Calculated properties

hexagonal ordered ThTe<sub>0.5</sub>S<sub>0.5</sub> [P6<sub>3</sub>/mmc], compare: mixture by PBEsol → band gap in PBEsol 0.00 eV